Calculated properties

| compound | system | theory | remark | initial-state term of ΔEB(Si 2p) relative to the same atom in the defect-free model [eV] | final-state component of the Si 2p CLS vs. the same atom in the defect-free cell [eV] |
|---|---|---|---|---|---|
| HfO₂/SiO₂ gate stack on Si₀.₇₅Ge₀.₂₅(001) biaxially strained to Si | Si atom (bonded to 1 H at 1.48 Å, 2 Si at 2.32 to 2.33 Å and 1 Ge at 2.38 Å; bonded to the added H; 1.6 Å into the Si0.75Ge0.25 from the Si0.75Ge0.25/SiO2 interface at the channel's upper face) at a Si vacancy with added 2 H (charge -1; spin moment 1 μB; 2.5 Å into the Si0.75Ge0.25 from the Si0.75Ge0.25/SiO2 interface at the channel's upper face) in a stack | PBEsol ΔSCF on HSE06 geometries | atoms' shifts narrowly missed their lab check; one small model of the interface; the alloy is an ordered stand-in; the frozen core made Si's shifts 12% too large in test molecules | -0.47 | 0.17 |